Computed values

formula & symmetry & system & method & remark & result \\
\hline
monoclinic Ba2Bi2O2Te3(010) slab & No. 12 & 8.7 Å thick & PBEsol & - & electron affinity 3.2 eV \\
orthorhombic BeCdSe2(010) slab & No. 33 & 11.9 Å thick & HSE06 & - & surface energy 0.3 J/m2 \\
orthorhombic Fe5AgPt3Ni & No. 25 & - & PET-OMat-S (machine-learned potential) & doubtful: the cell and its end members may not have kept one structure & ΔE_mix vs. Pmmm Fe5Pt4Ni and Pmmm Fe5Ag4Ni -13.07 meV/atom \\
tetragonal La4Pt & No. 87 & neutral carbon interstitial defect (C_{i}), 25 atoms/cell & HSE06 & - & density of states within about 0.4 eV of the Fermi energy 0.962 states/eV per atom \\
Y3NiLiCuAl3 & P-62c & - & PBEsol+DMFT & - & max. long-lived d moment (PM state) 0.046 Bohr magnetons; instantaneous d-shell moment (maximum over sites) 0.990 Bohr magnetons; quasiparticle mass enhancement factor m*/m_b 1.028 \\
cubic Cu5Sn & No. 216 & neutral missing copper atom (v_{Cu}) (6-fold site), 24 atoms/cell & LDA & - & density of states within about 0.4 eV of the Fermi energy 0.395 states/eV per atom \\
cubic TiTaMoRu & No. 216 & substitutional tungsten impurity at the molybdenum site (W_{Mo}), substitution level 1/8 & r²SCAN+SOC & - & energy of substitution 0.5 eV \\
Ti4CuNiAl6 & P-3m1 & - & r²SCAN & doubtful & cell volume per atom 15 Å³ per atom \\